DFT results

At the r2SCAN+D4 level, Ta₃Te₄S₂ (C2/m) shows a theoretical density of 8.10 g/cm³, an energy relative to competing phases of 66 meV per atom and a Fermi-level density of states of 0.31 per eV per atom. According to optB86b-vdW, Ge₅Te₆ (R-3m) has a theoretical density of 6.25 g/cm³, an energy relative to competing phases of 14 meV per atom and a Fermi-level density of states of 0.58 per eV per atom. According to HSE06 hybrid DFT, Cu₃Ni₄MnV₁₆O₄₈ (C2) has a theoretical density of 3.58 g/cm³ and an energy relative to competing phases of 6 meV per atom. According to r2SCAN meta-GGA, CdZn₂S₃ (C222₁) has a theoretical density of 4.40 g/cm³, an energy relative to competing phases of 13 meV per atom and a cohesive energy of 3.04 eV per atom. At the r2SCAN+rVV10 level, Bi₃GaS₆ (Cmc2₁) shows a theoretical density of 6.05 g/cm³, an energy relative to competing phases of 34 meV per atom and a cohesive energy of 3.42 eV per atom. According to r2SCAN+rVV10, CaScSb (I4/mmm) has a theoretical density of 4.19 g/cm³, an energy relative to competing phases of -4 meV per atom, a cohesive energy of 4.07 eV per atom and a Fermi-level density of states of 0.48 per eV per atom. At the r2SCAN+rVV10 level, rock-salt scandium antimonide (Fm-3m) (spin-paired calculation) shows a theoretical density of 5.50 g/cm³, a cohesive energy of 4.64 eV per atom and a Fermi-level density of states of 0.146 per eV per atom. When ScSb (Fm-3m) is measured, the cohesive energy is 774 kJ/mol (heats of formation). According to r2SCAN+rVV10, Ti₄C₃ (C2/m) has a theoretical density of 4.71 g/cm³, an energy relative to competing phases of 115 meV per atom, a cohesive energy of 6.97 eV per atom and a Fermi-level density of states of 0.36 per eV per atom.